PBEsol + dilute-defect thermodynamics run on Rh2Si [Pnma], Rh excess of 0.2 at.% (remark: the same calculation in r2SCAN missed its lab check on diffusion in compounds; a lower path may exist) finished: apparent a-axis diffusion activation energy at 300 °C, Rh antisite–vacancy complex mechanism, formation plus migration = 3.30 eV, effective activation energy for divacancy-mediated diffusion along the a axis at 300 °C (formation + migration) = 3.90 eV